First-principles data

NbTaC2 (C2/m) | DFT (PBE) | density of states within about 0.4 eV of the Fermi level 0.348 states/eV per atom
VTi3Si8 (C222) | DFT (r2SCAN) | density of states within about 0.4 eV of the Fermi level 0.287 states/eV per atom